Computed values

We ran one-shot HSE06 on r²SCAN+rVV10 orbitals and geometries on an unsupported 8-cation-layer ZrO2 (112) slab cleaved from the tetragonal P42/nmc phase (3.6 × 3.6 × 5.2 Å cell setting, -1.5% equibiaxial strain, adsorbate-free) (remark: not checked against measurements; the k-mesh can miss a band edge) and found that its ionisation energy (mean of both faces) is 6.83 eV, its electron affinity (mean of both faces) is 1.93 eV and its calculated band gap (counting any surface states) is 4.9 eV. We ran one-shot HSE06 on r²SCAN+rVV10 orbitals and geometries on an unsupported 5-cation-layer HfO2 (101) slab cleaved from the tetragonal P42/nmc phase (4 O replaced with 4 NH per face per 45 Å² surface unit cell, indices based on a 3.6 × 3.6 × 5.2 Å unit cell) (remark: not checked against measurements; it may have no barrier to the lower form; sensitive to the arrangement of H; only metastable; the k-mesh can miss a band edge) and found that its ionisation energy (mean of both faces) is 5.50 eV, its electron affinity (mean of both faces) is 0.72 eV and its calculated band gap (counting any surface states) is 4.8 eV. We ran one-shot HSE06 on r²SCAN+rVV10 orbitals and geometries on a free-standing (111) film of 2 cation layers cut from monoclinic (P21/c) Hf0.5Zr0.5O2 (Hf and Zr in alternate planes, in-plane lattice relaxed, with areas as cut, bare) (remark: not checked against measurements; the film left that phase as it relaxed, and what it became depends on the search; the k-mesh can miss a band edge) and found that its ionisation energy (mean of both faces) is 8.52 eV, its electron affinity (mean of both faces) is 2.62 eV and its calculated band gap (counting any surface states) is 5.9 eV. We ran r²SCAN+rVV10 on a (110)-cut slab of alpha-PbO2-type SnO2 (Pbcn) with 6 cationic layers and vacuum on both sides (pristine surface, indexed using lattice parameters 4.7, 5.7 and 5.2 Å) (remark: not checked against measurements; the k-mesh can miss a band edge) and found that its ionisation energy (mean of both faces) is 7.44 eV, its electron affinity (mean of both faces) is 5.75 eV and its calculated band gap (counting any surface states) is 1.7 eV. When a (110) slab in vacuum with 10 cation layers cleaved from bulk rock-salt MgO (space group Fm-3m) ((2×2) surface cell of 50 Å², 2 HF adsorbed per side) is calculated with one-shot HSE06 on r²SCAN+rVV10 orbitals and geometries (remark: this method missed its lab check; sensitive to the arrangement of H; the k-mesh can miss a band edge), the ionisation energy (from the bulk band edge, mean of both faces) is 7.88 eV.